DFT results

compound & system & theory & remark & ¹⁷O NMR quadrupolar coupling parameter C_Q [MHz] \\
\hline
amorphous InGaZnO4 (cooled at 270 K/ps) & O atom (bonded to 2 In and 1 Ga; 2.97 Å from the defect) at interstitial H (charge -1; as a hydroxyl; nearest metals Ga at 2.3 Å, Ga at 2.6 Å, In at 2.9 Å, Ga at 2.9 Å and Zn at 3.0 Å) & LAK on r2SCAN geometries & such values missed their lab check; a learned potential made the glass; metals trap two of the electrons, and in HSE06 such forms are almost never as stable as charge +1; includes a lasting rearrangement of the glass & 5.10 \\